Computed values

## triclinic C₂₂H₁₂N₂O₂S (P1̄), external pressure of 1.5 GPa
DD-r²SCANH results
theoretical minimum direct band gap: 2.132 eV